{"compound": "monoclinic CaBiO3", "space_group": "#14", "method": "r²SCAN", "mean atomic volume [A^3/atom]": 14.4}
{"compound": "monoclinic BaGaBi2", "space_group": "#15", "method": "r2SCAN+rVV10", "mean atomic volume [A^3/atom]": 32.6}
{"compound": "Sc3PbN", "space_group": "Pm-3m", "method": "r2SCAN+rVV10", "mean atomic volume [A^3/atom]": 17.7}
{"compound": "cubic AcZn", "space_group": "#221", "method": "r²SCAN", "mean atomic volume [A^3/atom]": 29.7}